Simulation summary

compound	case	functional	remark	carbon-hydrogen distance in the activated complex (bond being broken) [angstrom]	rigid-slab imaginary frequency at the first-order saddle point, given as a positive number [cm⁻¹]	Bader charge on the adsorbate in the transition state (net) [e]	ZPVE correction to the forward barrier height [eV]
reaction Ir(MeCp)(cod)* → Ir(cyclo[CCH2CH2CHCHCH2CH2CH])(MeCp)* + H* on Ir(111) precovered with 5.6 NH per nm²	1.61 nm² cell, cod: 1,5-cyclooctadiene	rev-vdW-DF2	the layer has a lower arrangement that the search missed; the search may have missed a lower arrangement of the layer	1.72	704	-0.03	-0.21
elementary step HCHO* + * → HCO* + H* on Pt(111)	-	rev-vdW-DF2	-	1.22	88	-0.23	-0.11
the reaction CH3C(O)NC* → CH2C(O)NC* + H* on Ni(111)	-	rev-vdW-DF2	-	1.47	843	-0.91	-0.19
elementary step CH4* + * → CH3* + H* on Mo(111)	-	rev-vdW-DF2	-	1.59	850	-0.38	-0.16
CH3CHC(ads) → CH2CHC(ads) + H(ads) on Al3Sc(111) with mixed Al/Sc termination	-	rev-vdW-DF2	-	1.62	872	-2.22	-0.15
reaction NbH3Cp2* → NbH3(cyclo[CCHCHCHCH])(Cp)* + H* on Si-terminated NbSi2(10-12)	-	rev-vdW-DF2	the barrier may be far too high, as the path may not begin at the reactant's lowest pose	1.44	801	-1.28	-0.20
the reaction CH3CH* → CH3C* + H* on Si-terminated tetragonal MoSi2(112)	-	rev-vdW-DF2	-	1.66	849	-1.58	-0.14
reaction Ni(Me-amd)* → Ni(CH3NC(CH3)NCH2)* + H* on Ni-terminated δ-Ni2Si(100) (axes b < a < c)	Me-amd: N,N'-dimethylacetamidinate	rev-vdW-DF2	the barrier may be too low, as DFT didn't follow the whole path	1.53	927	-0.33	-0.16